Sr3CaRh2Ag2N2 (space group Fmmm) by r2SCAN -> average nearest-neighbor distance around Sr (CN = 2) 2.689 Å